First-principles data

orthorhombic ordered Ba0.5Ca0.5BiO2I (space group #38) ((001) biaxial strain, ε_∥ = +3%, ε_⊥ = 0) was studied in SevenNet-0 (machine-learned potential), where its energy relative to the unstrained cell equals 14.31 meV/atom and its mean in-plane stress, positive in tension equals 2.958 GPa. orthorhombic LaCuO3 (space group #40) was studied in DFT-PBEsol, where its energy of formation equals -2.08 eV/atom. trigonal Ga3Al3P2Sb4 (space group #156) (under uniaxial strain of +0.75% in the [11-20] direction) was studied in DFT-PBEsol, where its energy relative to the unstrained cell equals 0.286 meV/atom and its uniaxial stress, positive in tension equals 0.567 GPa. trigonal AuSnSb (space group #156) (pressure: 6 GPa) was studied in MS-PBEl, where its density of states within about 0.2 eV of the Fermi level equals 0.390 states/eV per atom and its mean Fermi velocity equals 12.23 10⁵ m/s. cubic MnCoNiMg (space group #216) was studied in DFT (r2SCAN), where its lowest optical phonon at the zone centre (negative if imaginary) equals 185.7 cm⁻¹. tetragonal LaZnSn2Si (space group #107) was studied in MACE-MPA-0 (machine-learned potential) (remark: without LO-TO splitting), where its top optical phonon equals 307 cm-1. Within PET-OMAD-S (machine-learned potential), orthorhombic TaRh2 (space group #65) (biaxially strained by +1.6% in the (001) plane) is found to have a lowest optical phonon at the zone centre (negative if imaginary) of 85.37 cm⁻¹. trigonal Ti6CN5 (space group #162) was studied in DFT-PBEsol, where its energy of formation equals -1.64 eV/atom. Within hybrid DFT (HSE06), orthorhombic Al2Ga3N4P (space group #44) is found to have a calculated band gap of 0.95 eV. Within PET-MAD-S 1.6+D3(BJ) (machine-learned potential), triclinic AgAuBr2Cl2 (space group #2) (biaxially strained by -4.5% in the (001) plane) is found to have a lowest optical phonon at the zone centre (negative if imaginary) of 28.60 cm⁻¹. Within DFT-PBEsol, Zn2PBr (space group I-42d) (-1.5% uniaxial strain along [001], other dimensions held) (remark: without LO-TO splitting) is found to have a top optical phonon of 413 cm-1. Cd3Mn2SeTe4 (space group I-4m2) was studied in PET-OMat-S+D3(BJ) (machine-learned potential) (remark: not the ground state), where its shear modulus (Hill average) equals 11.82 GPa, its Young's modulus (Hill average) equals 32.46 GPa, its elastic constant C11 equals 63.75 GPa, its elastic constant C12 equals 29.82 GPa, its elastic constant C13 equals 37.66 GPa and its elastic constant C33 equals 46.47 GPa.